## tetragonal Ge4SeTe3 (P4/mmm, tetragonal)
MACE-MPA-0 (machine-learned potential) results
elastic constant C44: 16.82 GPa
isotropic Poisson ratio (VRH): 0.247
vL (polycrystal): 3.945 km/s
transverse acoustic velocity vT in polycrystalline form: 2.287 km/s
θD from the mean sound velocity: 255.2 K

## tetragonal Ba5Cl2Br8 (P4/n, tetragonal)
GGA-PBE results
calculated bandgap energy: 4.38 eV